First-principles data

* AlCdSbTe [R3m, no. 160]: r²SCANh theoretical band gap 1.93 eV
* skutterudite Co2Ge3S3 [R-3, no. 148]: r2SCAN meta-GGA shear modulus 92 GPa, Young's modulus 219 GPa